Computed values

PBEsol ΔSCF on r2SCAN+rVV10 geometries predicts that a surface Co atom (bonded to 9 Co, and to O of the adsorbate; level with the adsorbate-free surface's top heavy atom; one of 3 alike) beside the adsorbed product of the step MoOCl4 → MoOCl3* + Cl* on bare Co(0001) surface (adsorbate coverage of 1.19 per nm²) (remark: its lab check passed, but had no case like this; the product may have lower forms; about the mean of a spin-split line) has a Co 2p3/2 relative binding energy (substrate line set to zero) of -0.11 eV.
r2SCAN ΔSCF on r2SCAN+rVV10 geometries gives a surface Co atom (bonded to 7 Si, and to Ta of the adsorbate; 0.2 Å below the adsorbate-free surface's top heavy atom) beside reacted Ta(NMe2)5 (split into C8H24N4Ta (on Co and Si) and C2H6N (on Si)) on clean CoSi₂(111) with the surface stacking sequence Si/Co/Si (adsorbate coverage of 0.91 per nm²) (remark: its lab check passed, but had no case like this; other products may be lower) a Co 2p3/2 relative binding energy (substrate line set to zero) of -0.01 eV, an initial-state contribution to the Co 2p3/2 core-level shift relative to the substrate peak of 0.12 eV and a final-state (screening) contribution to the Co 2p3/2 binding energy shift from the substrate line of -0.13 eV.